1. Zn2Ge3O8 (space group C2/m), (100) surface, 9.6 Å film: MACE-MPA-0 (machine-learned potential) surface energy γ 0.61 J/m2
2. CuO$_8$P$_2$Zn$_2$ (001) (space group P$\bar{1}$, #2), 6.1 Å thick film: BEEF-vdW net magnetization 0.08 μ_B/atom
3. ullmannite-type IrSbSe (001), 6.2 Å thick film: GGA-PBEsol surface energy γ 1.19 J/m2
4. Pb5STe4 (space group R-3m): r²SCAN (remark: doubtful) average electron effective mass 0.15 m₀